Within PBEsol, Cs2Sb2SeTe3 (P1) is found to have a minimum optical phonon frequency ω_min at the Γ point (imaginary modes negative) of 21.52 cm^-1, a ⟨ε∞⟩ of 7.146 and a n∞ (orientational average) of 2.673.
Cs2Co4Se3S (Amm2) was studied in r2SCAN (remark: doubtful), where its minimum optical phonon frequency ω_min at the Γ point (imaginary modes negative) equals -445.3 cm^-1.